DFT results

With r²SCAN+U, we obtain for LaNiO4 [P-1] a calculated minimum direct band gap of 1.43 eV. Calculations on wadsleyite-type Zn2SiO4 with r2SCAN yield a calculated minimum direct band gap of 3.14 eV. As measured, Zn2SiO4 (willemite, R-3) has a band gap of 5.4 eV. Calculations on PuCl3 [R-3] with HSE06 yield a calculated minimum direct band gap of 3.46 eV. With HSE06, we obtain for FeON [I4/mmm] a calculated minimum direct band gap of 1.74 eV. With HSE06, we obtain for MgSbO2Cl [P21/m] a calculated minimum direct band gap of 4.76 eV, a calculated band gap with SOC of 4.28 eV and a calculated direct band gap with SOC of 4.73 eV. Calculations on C22H18Cl4O4 [C2/m] with HSE06 yield a calculated minimum direct band gap of 0.72 eV and a calculated band gap with SOC of 0.71 eV. Calculations on LiGdCu2F8 [I222] with r2SCAN yield a calculated minimum direct band gap of 1.93 eV. With HSE06, we obtain for Y2SeF4 [R-3m] a calculated minimum direct band gap of 4.26 eV, a calculated band gap with SOC of 4.12 eV and a calculated direct band gap with SOC of 4.12 eV. Calculations on HgI2Cl [P1] with HSE06 yield a calculated minimum direct band gap of 2.79 eV, a calculated band gap with SOC of 2.44 eV and a calculated direct band gap with SOC of 2.54 eV. Calculations on perovskite CoRbF3 with HSE06 yield a calculated minimum direct band gap of 5.13 eV. Calculations on K2Au(IO3)5 [Cmc21] with r2SCAN yield a calculated minimum direct band gap of 2.48 eV and a calculated band gap with SOC of 2.44 eV. With HSE06, we obtain for VPaO4F [C2/m] a calculated minimum direct band gap of 2.54 eV and a calculated band gap with SOC of 2.44 eV. With HSE06, we obtain for ThCe3Cs3Se8 [R-3m] a calculated minimum direct band gap of 2.94 eV. With HSE06, we obtain for CdFrP [P4/nmm] a calculated minimum direct band gap of 1.04 eV, a calculated band gap with SOC of 0.95 eV and a calculated direct band gap with SOC of 0.97 eV. Calculations on Ag2BaSiSe4 [I-42m] with HSE06 yield a calculated minimum direct band gap of 1.84 eV and a calculated band gap with SOC of 1.20 eV. As measured, it has a band gap of 1.83 eV (tetragonal). Calculations on BiCs3F [P2_1/c] with r²SCAN+rVV10 yield a calculated minimum direct band gap of 0.75 eV and a calculated band gap with SOC of 0.41 eV. Calculations on C10H10Cl2N2O [P-1] with HSE06 yield a calculated minimum direct band gap of 4.76 eV and a calculated band gap with SOC of 4.76 eV. Calculations on VCrO3 [C2] with HSE06 yield a calculated minimum direct band gap of 2.88 eV. With HSE06, we obtain for V2Cd2O7 [P-1] a calculated minimum direct band gap of 4.17 eV and a calculated band gap with SOC of 4.17 eV. Calculations on IrLaSr2O6 [C2/m] with r2SCAN yield a calculated minimum direct band gap of 0.22 eV and a calculated band gap with SOC of 0.29 eV. With HSE06, we obtain for Cu2AgFrCl4 [I222] a calculated minimum direct band gap of 4.12 eV, a calculated band gap with SOC of 3.55 eV and a calculated direct band gap with SOC of 4.10 eV. Calculations on Mo2WO6 [P4_2/mnm] with HSE06 yield a calculated minimum direct band gap of 1.55 eV. With HSE06, we obtain for Tc6Cs4Se13 [C2/c] a calculated minimum direct band gap of 1.58 eV and a calculated band gap with SOC of 1.56 eV. With HSE06, we obtain for Mn5Li6O10 [Cm] a calculated minimum direct band gap of 2.31 eV. With HSE06, we obtain for TeSeO4 [Pmmn] a calculated minimum direct band gap of 4.13 eV, a calculated band gap with SOC of 3.81 eV and a calculated direct band gap with SOC of 4.09 eV. With HSE06, we obtain for NaLi2NpBr6 [R3] a calculated minimum direct band gap of 3.83 eV. Calculations on CrCa2F8 [P-1] with HSE06 yield a calculated minimum direct band gap of 3.16 eV. Calculations on Ba3Sb4 [Fdd2] with r²SCAN+rVV10 yield a calculated minimum direct band gap of 0.68 eV and a calculated band gap with SOC of 0.49 eV. With HSE06, we obtain for CClF3 [Cmc21] a calculated minimum direct band gap of 8.40 eV and a calculated band gap with SOC of 8.40 eV. With HSE06, we obtain for CuBaAs [I4_1md] a calculated minimum direct band gap of 0.74 eV, a calculated band gap with SOC of 0.71 eV and a calculated direct band gap with SOC of 0.73 eV. With HSE06, we obtain for TlCdBrCl2 [Cmcm] a calculated minimum direct band gap of 3.79 eV, a calculated band gap with SOC of 3.59 eV and a calculated direct band gap with SOC of 3.77 eV. Calculations on Ra2Fe(HP2O7)(P2O7) [P1] with HSE06 yield a calculated minimum direct band gap of 4.07 eV and a calculated band gap with SOC of 4.05 eV.